Computed values

formula & space group & method & volume [Å³ per atom] \\
\hline
beta-indium monoselenide & - & r²SCAN+rVV10+SOC & 30 \\
NaAuS2 & I41/amd & PET-MAD-S 1.6 (machine-learned potential) & 20 \\